[HSE06] As2 Mg3 O8 in P2_1/c, No. 14: calculated band gap = 6.00 eV
[HSE06] Hf1 Li1 Se4 Tm1 in P4_122, No. 91 (remark: 4f levels left out): calculated band gap = 2.00 eV
[HSE06] Ge1 P3 Rb1 Si1 Sn1 in I4/m, No. 87: calculated band gap = 1.80 eV
[r2SCAN] K1 N4 Ti1 Zr2 in R-3m, No. 166: calculated band gap = 0.00 eV
[r2SCAN+rVV10] Cl8 In2 Mn3 in P6_3/mmc, No. 194: calculated band gap = 2.77 eV
[HSE06] Mg32 S6 Se25 Te1 in P-6m2, No. 187: calculated band gap = 3.32 eV
[HSE06] Li2 O9 Si4 in C2/c, No. 15: calculated band gap = 7.27 eV
[PBEsol] B2 Pd5 in C2/c, No. 15: calculated band gap = 0.00 eV [measured: band gap 0 eV (metallic, no gap)]
[HSE06] Bi4 Ca1 O13 Si3 in P6_3, No. 173: calculated band gap = 4.71 eV
[DD-RSH-CAM with spin-orbit coupling] Li3Cu2Al5S10 in Pna21: calculated band gap = 4.86 eV
[PBEsol] Ca1 Cu3 Ga1 in I4mm, No. 107: calculated band gap = 0.00 eV
[HSE06] Be4 Mg1 Se4 Te1 in Cc, No. 9: calculated band gap = 3.94 eV